First-principles data

CoCuNiSi₃ in R3m, rhombohedral was studied in r²SCAN, where its density equals 5.713 g/cm^3, its avg. NN distance rNN equals 2.297 angstrom, its unit-cell edge length a equals 3.772 angstrom, its length of lattice vector c equals 18.79 angstrom and its average distance from Cu to its 10 nearest neighbors equals 2.535 angstrom.

La2ZrTiGe2 in P-4m2 was studied in r²SCAN, where its density equals 6.348 g/cm^3, its avg. NN distance rNN equals 2.933 angstrom, its unit-cell edge length a equals 4.239 angstrom, its length of lattice vector c equals 8.184 angstrom and its average distance from Ge to its 4 nearest neighbors equals 2.818 angstrom.

Within GGA-PBEsol, TiCrMo₂C₂N₂ in P3m1, trigonal (1/1 superlattice) is found to have a density of 7.529 g/cm^3, an avg. NN distance rNN of 2.101 angstrom, a unit-cell edge length a of 2.817 angstrom, a length of lattice vector c of 11.03 angstrom, an average distance from Cr to its 6 nearest neighbors of 2.040 angstrom and an average distance from Ti to its 6 nearest neighbors of 2.156 angstrom.

Within r²SCAN, Hf₄ZnSn in P4/nmm, tetragonal (2/2 superlattice) is found to have a density of 11.91 g/cm^3, an avg. NN distance rNN of 3.002 angstrom, a unit-cell edge length a of 3.186 angstrom, a length of lattice vector c of 24.67 angstrom, an average distance from Sn to its 14 nearest neighbors of 3.361 angstrom and an average distance from Zn to its 14 nearest neighbors of 3.112 angstrom.

MoWIrCo in P4/mmm (1 + 1 superlattice) was studied in r²SCAN, where its density equals 15.83 g/cm^3, its avg. NN distance rNN equals 2.692 angstrom, its unit-cell edge length a equals 3.807 angstrom, its length of lattice vector c equals 7.684 angstrom, its average distance from Mo to its 12 nearest neighbors equals 2.704 angstrom and its average distance from W to its 12 nearest neighbors equals 2.696 angstrom.

Within GGA-PBEsol, Mn2CoNiSi2 in Pmc21 (1 + 1 superlattice) is found to have a density of 6.892 g/cm^3, an avg. NN distance rNN of 2.295 angstrom, a unit-cell edge length a of 3.535 angstrom, a b-axis lattice constant of 6.798 angstrom, a length of lattice vector c of 5.688 angstrom and an average distance from Co to its 4 nearest neighbors of 2.230 angstrom.

Within r²SCAN, V₂Co₃Rh₃ in R3̄m, rhombohedral (1/1 superlattice) is found to have a density of 10.03 g/cm^3, an avg. NN distance rNN of 2.569 angstrom, a unit-cell edge length a of 5.186 angstrom, a length of lattice vector c of 12.53 angstrom, an average distance from Co to its 12 nearest neighbors of 2.581 angstrom and an average distance from Rh to its 12 nearest neighbors of 2.581 angstrom.

Ba₂Au₂GaSn in P2₁/c, monoclinic (2/2 superlattice) was studied in r²SCAN, where its density equals 8.633 g/cm^3, its avg. NN distance rNN equals 2.970 angstrom, its unit-cell edge length a equals 9.958 angstrom, its b-axis lattice constant equals 8.057 angstrom, its length of lattice vector c equals 8.219 angstrom and its lattice parameter β (conventional cell) equals 90.32 deg.

Within r²SCAN, Cu3Ag3Sn2 in P21/m (2 + 2 superlattice) is found to have a density of 9.418 g/cm^3, an avg. NN distance rNN of 2.676 angstrom, a unit-cell edge length a of 5.022 angstrom, a b-axis lattice constant of 5.865 angstrom, a length of lattice vector c of 8.998 angstrom and a lattice parameter β (conventional cell) of 90.16 deg.

Rb2K2AgAuP2 in C2 (1 + 1 superlattice) was studied in HSE, where its density equals 4.235 g/cm^3, its avg. NN distance rNN equals 2.918 angstrom, its unit-cell edge length a equals 7.712 angstrom, its b-axis lattice constant equals 10.12 angstrom, its length of lattice vector c equals 6.188 angstrom and its lattice parameter β (conventional cell) equals 90.45 deg.

BaSr₂CaIr₄ in Pm, monoclinic (1/1 superlattice) was studied in r²SCAN, where its density equals 8.374 g/cm^3, its avg. NN distance rNN equals 2.717 angstrom, its unit-cell edge length a equals 5.651 angstrom, its b-axis lattice constant equals 4.556 angstrom, its length of lattice vector c equals 8.641 angstrom and its lattice parameter β (conventional cell) equals 91.70 deg.

Within GGA-PBEsol, GdNiSn in P63/mmc is found to have a density of 9.127 g/cm^3, an avg. NN distance rNN of 2.764 angstrom, a unit-cell edge length a of 4.477 angstrom, a length of lattice vector c of 7.016 angstrom and an average distance from Sn to its 3 nearest neighbors of 2.585 angstrom.